DFT results

According to OFR2, TaRhPdZn in I-4m2 (remark: doubtful: it includes the strain energy of another functional's geometry) has a formation energy of -0.5 eV/atom.